DFT results

At the HISS level, W on Hf's site near the interface of amorphous HfO2 on monolayer WSe2 (2.7 Å into the amorphous HfO2 from interface 1, at a site bonded to 7 O) (remark: one site in one model; one charge is only metastable; includes a wider rearrangement of the stack; not converged with the cell's size; the same calculation in HSE06 missed its lab check) shows a (0/-1) charge transition level above the VBM of monolayer WSe2 of 2.32 eV.